DFT results

amorphous Hf0.94Ti0.06O2 by r²SCAN+rVV10 (remark: a learned potential made the glass) -> mean Z*_Hf 5.04 e, mean Z*_O -2.51 e, mean Z*_Ti 4.58 e
amorphous B0.59N0.41 (3.486 g/cm3) by r²SCAN+rVV10 (remark: a learned potential made the glass; the glass is under strong stress) -> mean Z*_B 1.48 e, mean Z*_N -2.13 e
amorphous Zr0.31Ti0.28Al0.26Hf0.15O1.87 by r²SCAN+rVV10 (remark: a learned potential made the glass) -> mean Z*_Al 3.13 e, mean Z*_Hf 5.12 e, mean Z*_O -2.41 e, mean Z*_Ti 4.87 e, mean Z*_Zr 5.12 e
amorphous Si82B18 oxynitride with 82% N by r²SCAN+rVV10 (remark: a learned potential made the glass) -> mean Z*_B 2.11 e, mean Z*_N -2.35 e, mean Z*_O -1.99 e, mean Z*_Si 3.31 e
amorphous La0.53Si0.26Al0.21O1.63 by r²SCAN+rVV10 (remark: a learned potential made the glass) -> mean Z*_Al 2.68 e, mean Z*_La 4.00 e, mean Z*_O -2.15 e, mean Z*_Si 3.16 e
amorphous Hf0.57Si0.35Sr0.08O1.92 by r²SCAN+rVV10 (remark: a learned potential made the glass) -> mean Z*_Hf 4.70 e, mean Z*_O -2.14 e, mean Z*_Si 3.48 e, mean Z*_Sr 2.62 e
amorphous Si0.68B0.17La0.15O1.84 by r²SCAN+rVV10 (remark: a learned potential made the glass) -> mean Z*_B 2.24 e, mean Z*_La 3.78 e, mean Z*_O -1.72 e, mean Z*_Si 3.26 e
amorphous La0.56Al0.44O1.5 by r²SCAN+rVV10 (remark: a learned potential made the glass) -> mean Z*_Al 2.65 e, mean Z*_La 3.97 e, mean Z*_O -2.26 e
amorphous SiBOxNy (Si:B = 53:47, O:N = 54:46) by r²SCAN+rVV10 (remark: a learned potential made the glass) -> mean Z*_B 2.11 e, mean Z*_N -2.02 e, mean Z*_O -1.74 e, mean Z*_Si 3.22 e
Mg₁₉Al₁₄.₇B₆Si₃.₄O₅₆.₉ glass by r²SCAN+rVV10 (remark: a learned potential made the glass) -> mean Z*_Al 2.64 e, mean Z*_B 2.10 e, mean Z*_Mg 2.01 e, mean Z*_O -1.76 e, mean Z*_Si 3.01 e
amorphous SiO2–CaO (55.4 mol% SiO2, 44.6 mol% CaO) by r²SCAN+rVV10 (remark: a learned potential made the glass) -> mean Z*_Ca 2.36 e, mean Z*_O -1.77 e, mean Z*_Si 3.06 e
amorphous Sn0.65In0.24Zn0.11O1.77 by r²SCAN+rVV10 (remark: a learned potential made the glass) -> mean Z*_In 3.36 e, mean Z*_O -2.09 e, mean Z*_Sn 4.08 e, mean Z*_Zn 2.22 e
amorphous Hf40Ta35La25 oxide by r²SCAN+rVV10 (remark: a learned potential made the glass) -> mean Z*_Hf 5.01 e, mean Z*_La 4.34 e, mean Z*_O -2.49 e, mean Z*_Ta 5.73 e
amorphous Ti0.61Hf0.31Pb0.08O1.92 by r²SCAN+rVV10 (remark: a learned potential made the glass) -> mean Z*_Hf 5.34 e, mean Z*_O -2.61 e, mean Z*_Pb 3.39 e, mean Z*_Ti 5.05 e
amorphous Ge0.41Sb0.07Se0.28S0.24 by r²SCAN+rVV10 (remark: a learned potential made the glass) -> mean Z*_Ge 2.14 e, mean Z*_S -2.13 e, mean Z*_Sb 2.28 e, mean Z*_Se -1.82 e
amorphous HfZrOxNy (Hf:Zr = 59:41, O:N = 61:39) by r²SCAN+rVV10 (remark: a learned potential made the glass) -> mean Z*_Hf 4.92 e, mean Z*_N -3.35 e, mean Z*_O -2.72 e, mean Z*_Zr 5.00 e
amorphous Al0.32Hf0.31Si0.26Sc0.11O1.785 by r²SCAN+rVV10 (remark: a learned potential made the glass) -> mean Z*_Al 2.85 e, mean Z*_Hf 4.61 e, mean Z*_O -2.02 e, mean Z*_Sc 3.57 e, mean Z*_Si 3.39 e
amorphous B69N31 at 2.935 g/cm³ by r²SCAN+rVV10 (remark: a learned potential made the glass) -> mean Z*_B 1.05 e, mean Z*_N -2.35 e
amorphous SiCaOxNy (Si:Ca = 68:32, O:N = 82:18) by r²SCAN+rVV10 (remark: a learned potential made the glass) -> mean Z*_Ca 2.38 e, mean Z*_N -2.10 e, mean Z*_O -1.81 e, mean Z*_Si 3.10 e
amorphous Zn0.53In0.47O1.23 by r²SCAN+rVV10 (remark: a learned potential made the glass) -> mean Z*_In 3.20 e, mean Z*_O -2.12 e, mean Z*_Zn 2.12 e
amorphous Zn0.41Sn0.32Ga0.27O1.455 by r²SCAN+rVV10 (remark: a learned potential made the glass) -> mean Z*_Ga 2.97 e, mean Z*_O -2.02 e, mean Z*_Sn 3.90 e, mean Z*_Zn 2.17 e
amorphous Sn65In25Ga10 oxide by r²SCAN+rVV10 (remark: a learned potential made the glass) -> mean Z*_Ga 3.05 e, mean Z*_In 3.39 e, mean Z*_O -2.09 e, mean Z*_Sn 4.09 e
amorphous HfBaOxNy (Hf:Ba = 88:12, O:N = 59:41) by r²SCAN+rVV10 (remark: a learned potential made the glass) -> mean Z*_Ba 2.93 e, mean Z*_Hf 4.67 e, mean Z*_N -3.19 e, mean Z*_O -2.64 e
amorphous Hf0.53Ti0.47O2 by r²SCAN+rVV10 (remark: a learned potential made the glass) -> mean Z*_Hf 5.27 e, mean Z*_O -2.55 e, mean Z*_Ti 4.94 e
amorphous Sn0.46Ga0.35Zn0.19O1.635 by r²SCAN+rVV10 (remark: a learned potential made the glass) -> mean Z*_Ga 3.05 e, mean Z*_O -2.05 e, mean Z*_Sn 4.04 e, mean Z*_Zn 2.21 e
amorphous Ge0.26Si0.07Te0.67 by r²SCAN+rVV10 (remark: a learned potential made the glass) -> mean Z*_Ge 1.98 e, mean Z*_Si 2.02 e, mean Z*_Te -0.98 e
amorphous Al0.38Hf0.36La0.26O1.68 by r²SCAN+rVV10 (remark: a learned potential made the glass) -> mean Z*_Al 2.81 e, mean Z*_Hf 4.68 e, mean Z*_La 4.11 e, mean Z*_O -2.28 e
amorphous Ge0.12As0.07S0.81 by r²SCAN+rVV10 (remark: a learned potential made the glass) -> mean Z*_As 1.56 e, mean Z*_Ge 2.47 e, mean Z*_S -0.49 e
amorphous Hf0.51Ti0.49O2 by r²SCAN+rVV10 (remark: a learned potential made the glass) -> mean Z*_Hf 5.24 e, mean Z*_O -2.57 e, mean Z*_Ti 5.05 e
amorphous In0.85Sn0.08Al0.07O1.54 by r²SCAN+rVV10 (remark: a learned potential made the glass) -> mean Z*_Al 2.84 e, mean Z*_In 3.27 e, mean Z*_O -2.14 e, mean Z*_Sn 4.00 e
amorphous Ta0.6Nb0.4O2.5 by r²SCAN+rVV10 (remark: a learned potential made the glass) -> mean Z*_Nb 6.18 e, mean Z*_O -2.53 e, mean Z*_Ta 6.45 e
amorphous Zn0.75Sn0.2In0.05O1.23 by r²SCAN+rVV10 (remark: a learned potential made the glass) -> mean Z*_In 3.18 e, mean Z*_O -2.07 e, mean Z*_Sn 3.88 e, mean Z*_Zn 2.12 e